DFT results

[rev-vdW-DF2] the reaction Rh(cod)(Cp)* → Rh(cyclo[CH2CH2CHCHCH2CHCHCH])(Cp)* + H* on Rh(211), cod: 1,5-cyclooctadiene (remark: this method puts whole depositions too far uphill): reaction energy for separately adsorbed reactants and products = -1.21 eV
[rev-vdW-DF2] adlayer of MoCp on Mo(111), 1.55 nm² of surface per periodic cell (remark: at best metastable in rev-vdW-DF2; a forced packing, past saturation; lies above a mixture of thinner and denser layers in rev-vdW-DF2): Φ at 5.2 adsorbates per nm² = 3.14 eV, mean Bader charge per adsorbate at 5.2 per nm² = -0.29 e
[r2SCAN+rVV10] Gd-doped anatase TiO2 with 1 Gd on the Ti sublattice and 1 H at interstitial sites per 8 f.u., space group P1, fully optimized lattice, most stable atomic arrangement found, axes referred to ideal anatase with a ≤ b (remark: not checked against measurements; the cell is polar, so this may be a frozen ferroelectric's response; includes local shifts around the defects): ionic polarization calculated from formal charges = 6.0 μC/cm²
[r²SCAN] amorphous multicomponent oxide with In, Ga and Zn cations in a mole ratio of 2:2:1, 28 Ga atoms, non-defective cell, melt-quench realization 3 (remark: such values missed their lab check; a learned potential made the glass): site-averaged absolute value of C_Q for ⁷¹Ga (all Ga sites) = 17.0 MHz, ⟨abs(C_Q)⟩ of ⁷¹Ga over the 18 sites with 4 Ga–O bonds each = 17.9 MHz, ⟨abs(C_Q)⟩ of ⁷¹Ga over the 10 sites with 5 Ga–O bonds each = 15.5 MHz
[LAK ΔSCF on r2SCAN geometries] amorphous multicomponent oxide with In, Ga and Zn cations in a mole ratio of 1:2:1, metal atom (of those within 4 Å) whose 1s level changes most at interstitial H (charge +1) (remark: not checked against measurements; a learned potential made the glass; without the cell's charged background, about 0.2 eV higher per unit of positive charge; some sites include a lasting rearrangement of the glass): Ga 2p XPS binding-energy shift from the element's average in the defect-free film (mean over 5 Ga-occupied sites) = 0.16 eV, minimum Ga 2p core-level binding-energy shift over 5 Ga sites (relative to the Ga mean in the defect-free film) = -0.23 eV, Ga 2p binding energy minus its mean over Ga atoms in the defect-free film, highest of 5 sites where the atom in question is Ga = 0.86 eV, In 3d XPS binding-energy shift from the element's average in the defect-free film (mean over 5 In-occupied sites) = 0.26 eV, minimum In 3d core-level binding-energy shift over 5 In sites (relative to the In mean in the defect-free film) = 0.08 eV, In 3d binding energy minus its mean over In atoms in the defect-free film, highest of 5 sites where the atom in question is In = 0.44 eV
[HSE06 + one-dimensional multiphonon theory] beta-silicon nitride, phosphorus at the silicon position (PSi), M_tot = 0 μ_B at q = +1, M_tot = 1 μ_B at q = 0 (remark: one charge is never the lowest (negative U); such values missed their lab check badly, and real capture can be far faster): hole capture cross section by direct multiphonon emission at 300 K for the defect in charge state 0 = 3.3e-24 cm², hole capture cross section by direct multiphonon emission at 450 K for the defect in charge state 0 = 2.5e-23 cm², direct multiphonon rate coefficient for hole capture at T = 300 K into the defect with initial charge q = 0 = 3.8e-17 cm³/s, E_a(σ_p) near 300 K, q = 0 before capture = 0.10 eV
[optB88-vdW//rev-vdW-DF2] SiClI* → SiI* + Cl* on Si-terminated TiSi(210) (b < c < a) (remark: not checked against measurements): reaction energy for separately adsorbed reactants and products = 0.04 eV
[ωB97M-V//ωB97X-D3(BJ)] gas-phase ion-pair formation e⁻ + SeMe(vinyl) → SeMe⁻ + C2H3⁺ + e⁻ (remark: not checked against measurements): thermochemical threshold E_th(0 K) = 9.88 eV
[r2SCAN on r2SCAN+rVV10 geometries] bare Ru(0001), O atom (in Cl2MoO; bonded to Mo, and to Ru of the surface) of the adsorbed product of the step MoO2Cl2 → MoOCl2* + O*, coverage 0.99 per nm² (remark: the product may have lower forms): ground-state Bader charge of O = -0.87 e, Bader charge of O with the core hole (hole charge included) = -0.64 e, screening electrons gained by the adsorbate with the core hole (Bader count, which overstates charge transfer) = 0.88
[RPBE] nickel (Fm-3m, No. 225), N–vacancy complex, ferromagnetic, N with 5 Ni neighbors: lowest of the three local vibrational mode energies of N (host atoms fixed) = 53 meV, N vibrational energy ħω (middle of three modes, frozen host lattice) = 75 meV, vibrational quantum hν of N in a rigid host (stiffest of three modes) = 75 meV
[r²SCAN] fluorite AuAl2(110) with a flat, clean surface, primitive 2D unit cell of the surface (remark: not checked against measurements; the bare face reconstructs in a wider cell): interband reflection fraction for electrons = 0.12
[r²SCAN] baddeleyite-type hafnium oxide, arsenic at the oxygen position (AsO), 3-fold Hf-coordinated O site, mean distance 2.08 Å, total magnetic moment 1 μB for q = +2 and 0 μB for q = +1, metastable configuration for q = +1 (remark: it has rearranged away from the named sites; one charge is never the lowest (negative U); such barriers missed their lab check, and real ones can be far lower): classical electron capture barrier at charge +2 from the configuration coordinate diagram = 0.85 eV, Marcus activation energy for electron capture by the defect in charge state +2 = 0.82 eV
[LAK on r2SCAN geometries] amorphous ternary oxide containing indium and gallium in a mole ratio of 1 to 5, Ga atom (neighbours O at 1.88, 1.92, 1.93, 1.96 and 2.04 Å; nearest metal Ga at 2.87 Å; 5.18 Å from the defect) at interstitial H (charge 0; as a hydroxyl; nearest metals Ga at 2.1 Å, Ga at 2.4 Å, In at 2.7 Å, Ga at 2.7 Å and Ga at 3.3 Å) (remark: not checked against measurements; a learned potential made the glass; the isotropic part lacks core polarization; this form is never the stable one in HSE06): Ga-69 isotropic HFCC = 82.1 MHz, ⁶⁹Ga principal HFCC (smallest in magnitude) = 78.8 MHz, ⁶⁹Ga hyperfine principal value (intermediate in magnitude) = 79.1 MHz, largest-magnitude principal value of the ⁶⁹Ga hyperfine tensor = 88.3 MHz
[r²SCAN] TiSi2 (Fddd), free-standing 1.49 nm thick (001) film, with a the shortest axis and c the longest, 7 atomic layers, 300 K, current along [100] (remark: not checked against measurements): ballistic electrical conductance per unit width with a rigid -0.2 eV shift of the Fermi level = 10.1 G₀/nm, ballistic electrical conductance per unit width with a rigid -0.1 eV shift of the Fermi level = 9.23 G₀/nm, ballistic electrical conductance per unit width with a rigid +0.1 eV shift of the Fermi level = 9.27 G₀/nm, ballistic electrical conductance per unit width with a rigid +0.2 eV shift of the Fermi level = 11.9 G₀/nm
[r²SCAN] amorphous multicomponent oxide with In, Ga and Zn cations in a mole ratio of 2:1:2, Ga atom (bonded to 4 O; to 5 O without the defect; 2.46 Å from the defect) at an O vacancy holding two H (charge 0; as two H on metals; the missing O was bonded to 1 In, 1 Ga and 2 Zn; nearest metals Zn at 2.0 Å, Zn at 2.0 Å, Ga at 2.5 Å, In at 2.8 Å and Zn at 3.1 Å) (remark: such values missed their lab check; a learned potential made the glass; includes a lasting rearrangement of the glass): ⁷¹Ga C_Q = 43.2 MHz, electric field gradient asymmetry parameter = 0.35
[r2SCAN-D4//PBE0-D3(BJ)] gas-phase reaction Ir(acac)(cod) + NH3 → Ir(NH2)(cod) + Hacac, acac: acetylacetonato, cod: 1,5-cyclooctadiene (remark: not checked against measurements; a species has a lower, rearranged form): reaction enthalpy at 298 K = 177.8 kJ/mol